Calculated properties

At the r²SCAN+rVV10 level, Dy2O3(110) on InP(110) shows a work of separation (WoS) of 0.76 J m⁻², a minimum interfacial distance of 2.15 Å and an interfacial dipole of -1.72 eV.
At the r²SCAN+rVV10 with HSE06 band edges level, Pb(001) bonded to Al2O3(11−20) (corundum structure) shows a ΦBn of 2.62 eV.
At the r²SCAN+rVV10 with HSE06 band edges level, I4/mcm Zr2Ni(110) on Fd-3m Si(100) (remark: this method failed a lab check: a barrier's change between two metals on one substrate) shows a ΦBn of 0.39 eV and a ΦBp of 0.73 eV.
According to r²SCAN+rVV10, Zr2Si(001) on Fe3Al(100) has a work of separation (WoS) of 4.62 J m⁻², a minimum interfacial distance of 2.40 Å and a work function of the film minus that of the substrate of 0.30 eV.
According to a dielectric-dependent hybrid + SOC, the interface of β-(AlxGa1−x)2O3 (x = 0.125) with β-(AlxGa1−x)2O3 (x = 0.625) (substrate: β-Al0.75In0.25GaO3(010)) (remark: this method failed a lab check: barrier for holes) has a valence band offset Ev(first layer) − Ev(second layer) of 0.116 eV.
At the r²SCAN with hybrid band edges level, the interface between a-La2Si2O7 and GaN (remark: a learned potential made the glass; this method failed a lab check: barrier for electrons) shows a CBO (barrier for electrons) of 2.631 eV.
According to HSE06 + SOC, the interface of HgxZn1−xTe (x = 0.625) with CdSe1−xTex (x = 0.9375) (substrate: CdTe(001)) has a conduction band offset Ec(second layer) − Ec(first layer) of 0.537 eV, a valence band offset Ev(first layer) − Ev(second layer) of 0.375 eV, a calculated bandgap of the first layer of 0.287 eV and a calculated bandgap of the second layer of 1.199 eV.
At the r2SCAN level, an Au3Zn/AlGaN2(0001) stack shows an areal energy density of the interface of 1.17 J m⁻².
According to r²SCAN+rVV10, FePt(001) on MgGeAs2(001) has a minimum interfacial distance of 2.36 Å and an interfacial dipole of -0.75 eV.
According to HSE06 + SOC, the interface of ZnS0.5625Se0.0625Te0.375 with Zn0.5Mg0.5S0.4375Se0.5625 (substrate: GaAs(001)) has a conduction band offset Ec(second layer) − Ec(first layer) of -0.029 eV, a valence band offset Ev(first layer) − Ev(second layer) of 1.053 eV, a calculated bandgap of the first layer of 2.158 eV and a calculated bandgap of the second layer of 3.182 eV.
According to r²SCAN+rVV10 with HSE06 band edges, monolayer ZrS3 stacked on monolayer SnS (remark: this method failed a lab check: barrier for holes) has a valence band offset Ev(bottom layer) − Ev(top layer) of 1.404 eV.
According to r²SCAN with HSE06 band edges, a HfGa3/BP(110) stack (remark: this method failed its lab check) has a ΦBn of 1.29 eV and a ΦBp of 0.66 eV.
According to r²SCAN+rVV10, Ti2AlN(0001) on LaInO3(110) (remark: this method failed a lab check: work of separation) has a work of separation (WoS) of 3.68 J m⁻².
According to a dielectric-dependent hybrid + SOC, the interface of BiGaxLu1−xO3 (x = 0.75) with NaTaxSb1−xO3 (x = 0.75) (substrate: BiGa0.75Lu0.25O3(001)) has a valence band offset Ev(first layer) − Ev(second layer) of 1.068 eV, a calculated bandgap of the first layer of 3.264 eV and a calculated bandgap of the second layer of 4.454 eV.
According to r²SCAN+rVV10, Im-3m Li(110) on R-3 CaMgC2O6(10-14) (remark: this method failed a lab check: work of separation) has a work of separation (WoS) of 0.45 J m⁻².
According to r²SCAN+rVV10, P-3m1 Mg3Sb2(10-11) on Fm-3m Rb2S(111) has a work of separation (WoS) of 0.61 J m⁻², a minimum interfacial distance of 2.40 Å and an interfacial dipole of 2.08 eV.